Simulation summary

formula	symmetry	method	result
WMoSe$_4$	Cmm2, #35	DFT-r2SCAN	NLO coefficient d$_{powder}$ 6.89 pm/V; maximum SHG coefficient d for parallel pump and harmonic polarizations 11.0 pm/V; Miller's rule coefficient Δ 0.005 pm/V
PbB$_5$O$_7$F$_3$	Cmc2$_1$, #36	DFT-r2SCAN	NLO coefficient d$_{powder}$ 1.35 pm/V; maximum SHG coefficient d for parallel pump and harmonic polarizations 2.08 pm/V; Miller's rule coefficient Δ 0.307 pm/V
C7H7CaNO6	C2/c, no. 15	r2SCAN+rVV10	NLO coefficient d$_{powder}$ 0.00 pm/V; maximum SHG coefficient d for parallel pump and harmonic polarizations 0.00 pm/V
Al$_{10}$Si$_2$O$_{19}$	Pm, #6	DFT-r2SCAN	NLO coefficient d$_{powder}$ 0.13 pm/V; maximum SHG coefficient d for parallel pump and harmonic polarizations 0.26 pm/V; Miller's rule coefficient Δ 0.030 pm/V
zinc(II) oxide	P6$_3$mc, #186	DFT-r2SCAN	NLO coefficient d$_{powder}$ 12.6 pm/V; maximum SHG coefficient d for parallel pump and harmonic polarizations 24.1 pm/V; Miller's rule coefficient Δ 0.300 pm/V
strontium oxide chloride	P6$_3$mc, #186	DFT-r2SCAN	NLO coefficient d$_{powder}$ 0.08 pm/V; maximum SHG coefficient d for parallel pump and harmonic polarizations 0.18 pm/V; Miller's rule coefficient Δ 0.010 pm/V
ZnAlON	Pca2$_1$, #29	DFT-r2SCAN	NLO coefficient d$_{powder}$ 1.99 pm/V; maximum SHG coefficient d for parallel pump and harmonic polarizations 4.53 pm/V; Miller's rule coefficient Δ 0.066 pm/V
As2Se5	Fdd2	DFT-r2SCAN	NLO coefficient d$_{powder}$ 24.3 pm/V; maximum SHG coefficient d for parallel pump and harmonic polarizations 33.3 pm/V; Miller's rule coefficient Δ 0.156 pm/V
Mg$_2$Cd$_3$Se$_5$	I$\bar{4}$m2, #119	DFT-r2SCAN	NLO coefficient d$_{powder}$ 12.8 pm/V; maximum SHG coefficient d for parallel pump and harmonic polarizations 17.5 pm/V; Miller's rule coefficient Δ 0.150 pm/V
Zn$_2$MoO$_4$(SeO$_3$)	P2$_1$, #4	DFT-r2SCAN	NLO coefficient d$_{powder}$ 0.94 pm/V; maximum SHG coefficient d for parallel pump and harmonic polarizations 1.42 pm/V; Miller's rule coefficient Δ 0.056 pm/V
LaGa3(BO3)4	R32	DFT-r2SCAN	NLO coefficient d$_{powder}$ 1.28 pm/V; maximum SHG coefficient d for parallel pump and harmonic polarizations 1.85 pm/V; Miller's rule coefficient Δ 0.093 pm/V
BPSe$_4$	I$\bar{4}$, #82	DFT-r2SCAN	NLO coefficient d$_{powder}$ 41.6 pm/V; maximum SHG coefficient d for parallel pump and harmonic polarizations 56.8 pm/V; Miller's rule coefficient Δ 0.191 pm/V
CuNbO3	P21/c	DFT-r2SCAN	NLO coefficient d$_{powder}$ 0.00 pm/V; maximum SHG coefficient d for parallel pump and harmonic polarizations 0.00 pm/V
Sr$_2$MgAs$_2$	Cmc2$_1$, #36	DFT-r2SCAN	NLO coefficient d$_{powder}$ 5.34 pm/V; maximum SHG coefficient d for parallel pump and harmonic polarizations 9.19 pm/V; Miller's rule coefficient Δ 0.020 pm/V
LaNiBi	F$\bar{4}$3m, #216	DFT-r2SCAN	NLO coefficient d$_{powder}$ 361 pm/V; maximum SHG coefficient d for parallel pump and harmonic polarizations 493 pm/V; refr. index 4.552; Miller's rule coefficient Δ 0.047 pm/V
bromine chloride	Cmcm, #63	r2SCAN+rVV10	NLO coefficient d$_{powder}$ 0.00 pm/V; maximum SHG coefficient d for parallel pump and harmonic polarizations 0.00 pm/V